compound, case, method, remark, result
vacant O site near the boundary between non-crystalline Al2O3 and non-crystalline InGaZnO4, "2.5 Å into the amorphous InGaZnO4 from interface 2, total charge +1, reaction: H in the O vacancy → the vacancy + H on a nearby anion", r²SCAN + transition-state theory with a kT/h prefactor, "one path at one site in one model; an end point may not be fully relaxed; may include a change elsewhere in the stack; more than one step, with one saddle converged; not checked against measurements", "common logarithm of the forward rate coefficient in s⁻¹, with zero-point correction, at 125 °C 2.1; common logarithm of the forward rate coefficient in s⁻¹, with zero-point correction, at 400 °C 6.8"
SiO2/Si(001) interface (model 3), "Si dangling bond (backed by three Si, a model of the Pb1 centre) near the interface, 1.0 Å into the Si from interface 1, total charge 0, reaction: Si-H → bare Si + H in a nearby bond", HSE06 + transition-state theory with a kT/h prefactor, one path at one site in one model; this method missed its lab check, "common logarithm of the forward rate coefficient in s⁻¹, with zero-point correction, at 125 °C -19.2; common logarithm of the forward rate coefficient in s⁻¹, with zero-point correction, at 400 °C -5.8; log10 of the backward rate constant in s⁻¹, including ZPE correction, at 125 °C 6.5; log10 of the backward rate constant in s⁻¹, including ZPE correction, at 400 °C 9.3"